Crystal; System; Method; Remark; ⁶⁷Zn quadrupole coupling constant (C_Q) [MHz]; EFG asymmetry parameter η
a-InGaZnO4; "Zn atom (bonded to 4 O; 2.42 Å from the defect) at an O vacancy holding two H (charge +2; as one H on metal and a hydroxyl; the missing O was bonded to 1 Ga and 3 Zn; nearest metals Zn at 1.8 Å, Zn at 1.9 Å, Zn at 2.7 Å, Ga at 3.1 Å and In at 3.4 Å)"; r²SCAN; "such values missed their lab check; a learned potential made the glass"; 14.4; 0.78